zinc tin hafnium oxide (Zn2SnHfO6) [R3] by r2SCAN meta-GGA → formation energy from the elements -2.37 eV/atom